Formula, Symmetry, Case, Theory, Electron affinity [eV]
CuZnGaSe3 (0 1 0) surface, Cm, t_film = 5.9 Å, HISS, 3.9
YHOS (0 1 0) surface, P21/m, t_film = 9.7 Å, HSE06, 1.6
InGa4PAs4 (0 1 0) surface, Imm2, t_film = 4.0 Å, mTASK, 3.0
CdZnSSe (1 0 0) surface, Pmn21, t_film = 14.2 Å, PBEsol+D3, 4.0